Simulation summary

Task: estimate the B2GP-PLYP-D3(BJ)//ωB97X-D3(BJ) result for gaseous MoCp2Br2⁻ (doublet, in loosely held pieces, anion of: dibromobis(cyclopentadienyl)molybdenum).
Answer: electronic energy of the quartet relative to the doublet 0.69 eV

Task: estimate the r2SCAN+rVV10 result for a freestanding (10-10)-oriented film of wurtzite AlN (P63mc, 3 cation layers thick) (bare) (remark: not checked against measurements; it may have no barrier to the lower form; only metastable).
Answer: effective coordination number in cation layer 1 from the surface, averaged over both faces 3.4 and effective coordination number in cation layer 2 from the surface, averaged over both faces 3.9

Q: What does ωB97X-D3(BJ) give for the gas-phase reaction MoH2Cp2 + B(OH)(OSiH3)2 → MoH(OB(OSiH3)2)Cp2 + H2 (second reactant: a molecular model of boron's hydroxyl; surface modeled: silica)?
A: The 298 K reaction entropy at 1 bar is -65.8 J/(mol K) and the ZPE contribution to the enthalpy of reaction is -17.9 kJ mol⁻¹.

Task: estimate the HSE06 ΔSCF on r2SCAN+rVV10 geometries result for a surface Al atom (bonded to 5 O, and to F of the adsorbate; 5.5 Å below the adsorbate-free surface's top heavy atom) beside reacted HF (split into F (on Al) and H (on O)) on amorphous Al2O3 with 7.2 F per nm² (coverage 0.90 per nm²) (remark: its lab check passed, but had no case like this; one small patch, and a learned potential made the glass; the surface is metastable, as it has a lower form; its calibration, in a metal, may not carry over; other products may be lower).
Answer: Al 2p3/2 XPS peak position on a binding-energy scale zeroed at the adsorbate-free surface's vacuum level and calibrated with one measured line 81.19 eV

Task: estimate the ωB97M-V//ωB97X-D3(BJ) result for the gas-phase dissociative ionization e⁻ + NiCl2(SMe2) → NiCl(SMe2)⁺ + Cl + 2 e⁻ (remark: not checked against measurements).
Answer: thermochemical threshold at 0 K 10.99 eV

Q: What does r2SCAN-D4//ωB97X-D3(BJ) give for the reactant complex for gas-phase abstraction from IrCl3 by atomic hydrogen to give IrCl2 and HCl (quartet) (remark: not checked against measurements; strong spin-orbit coupling is left out)?
A: The H − H(separated reactants) at 298 K is -238.9 kJ mol⁻¹.

Task: estimate the PBEsol + non-self-consistent spin-orbit coupling on rescaled r2SCAN geometries result for a substrate-free layer, 1.75 nm thick, parallel to the (100) plane of CoSi (P213, no. 198) (32 atomic layers, both faces Co/Si-terminated and cut 0.87 Å above the next Co/Si layer, 300 K, current along the less conductive in-plane <100> axis) (remark: not checked against measurements; functionals differ widely on its moments).
Answer: ballistic conductance divided by width (G_b/W) 4.39 G₀/nm, area-specific ballistic conductance G_bal/A 0.194 ×10¹⁵ S/m², ballistic conductance per area normalized to the bulk value 2.61 and conductivity normalised by its bulk value at the same constant τ 2.16

Q: What does B2GP-PLYP-D3(BJ)//ωB97X-D3(BJ) give for the gas-phase ion-pair formation e⁻ + TaCl3(OiPr) → TaCl2(OiPr)⁺ + Cl⁻ + e⁻ (remark: not checked against measurements)?
A: The thermochemical threshold at 0 K is 7.43 eV.